compound & space group & case & theory & remark & result \\
\hline
TaN & P$\bar{6}$m2, no. 187 & WC prototype, fully relaxed shear in the (10$\bar{1}$0)[0001] slip system & RPBE & the same calculation in r2SCAN missed its lab check & ideal shear strength τ$_{max}$ (first peak of true stress vs. strain) 23.4 GPa \\
Si & Fd-3m & ordered alloy with Ge on 1 of 2 Si sites, neutral SiGe cell of symmetry F-43m, in shear on (111) along [11-2], other stresses relaxed & DFT-PBEsol & not checked against measurements; earlier instabilities weren't tested & ideal shear strength τ$_{max}$ (first peak of true stress vs. strain) 5.96 GPa; engineering shear strain γ at the ideal shear strength 29.8 %; solute-induced relative change in the ideal shear strength (ISS) of the host -11.0 % \\
AlN & P6$_{3}$mc, no. 186 & WZ phase, relaxed shear along [1$\bar{1}$00] on (0001), constant P = −2 GPa, τ and γ referenced to the hydrostatic state & DFT-r2SCAN & not checked against measurements & ideal shear strength τ$_{max}$ (first peak of true stress vs. strain) 22.4 GPa; engineering shear strain γ at the ideal shear strength 29.6 % \\